With GGA-PBEsol, we obtain for SmSbTe (P4/nmm) (+2.25% shear strain between [110] and [001]) a N(E) within ~0.2 eV of E$_{F}$ of 3.118 states/eV per atom, a spin polarization near the Fermi level of 84.85 %, a largest single-site spin moment (m$_{max}$) of 5.313 μ_B, an elastic strain energy of 0.664 meV per atom and a stress in shear of 0.352 GPa.

Calculations on Ni$_{2}$ZnGe (Fm-3m) (under an applied pressure of 3 GPa) with rev-vdW-DF2 yield a N(E) within ~0.2 eV of E$_{F}$ of 0.484 states/eV per atom and an average Fermi velocity of 6.277 10⁵ m/s.

With GGA-PBEsol, we obtain for PtNi3Ge4 (Cmmm) a N(E) within ~0.2 eV of E$_{F}$ of 0.495 states/eV per atom.

With r2SCAN+D4, we obtain for η2-AlCu (C2/m) (+1% biaxial strain in the (001) plane) a N(E) within ~0.2 eV of E$_{F}$ of 0.192 states/eV per atom.

Calculations on TiN with WC yield a N(E) within ~0.2 eV of E$_{F}$ of 0.404 states/eV per atom and an average Fermi velocity of 7.309 10⁵ m/s.

Calculations on CuIn3 (Pm-3m) with r²SCAN yield a N(E) within ~0.2 eV of E$_{F}$ of 0.442 states/eV per atom and an average Fermi velocity of 12.57 10⁵ m/s.

Calculations on FeCoMn$_{2}$ (F-43m) with GGA-PBE yield a N(E) within ~0.2 eV of E$_{F}$ of 1.022 states/eV per atom, an average Fermi velocity of 1.838 10⁵ m/s, a spin polarization near the Fermi level of 66.55 % and a largest single-site spin moment (m$_{max}$) of 2.583 μ_B.

With GGA-PBEsol, we obtain for GaAl2 (I4/mmm) (at 4 GPa) a N(E) within ~0.2 eV of E$_{F}$ of 0.329 states/eV per atom and an average Fermi velocity of 13.35 10⁵ m/s.

With GGA-PBEsol, we obtain for NiAg (Pm-3m) (remark: doubtful) a N(E) within ~0.2 eV of E$_{F}$ of 1.192 states/eV per atom and a spin polarization near the Fermi level of -52.47 %.

With LDA+SOC, we obtain for TaNbAsP (Imm2) (remark: doubtful: the k-mesh, or the interpolation on it, may be too coarse) a N(E) within ~0.2 eV of E$_{F}$ of 0.147 states/eV per atom.

With GGA-PBEsol, we obtain for MgAuF$_{3}$ (Pm-3m) (with the lattice vectors of MgHgF$_{3}$) a N(E) within ~0.2 eV of E$_{F}$ of 0.756 states/eV per atom.

With PW91, we obtain for Na$_{4}$MgAu (I422) a N(E) within ~0.2 eV of E$_{F}$ of 0.399 states/eV per atom.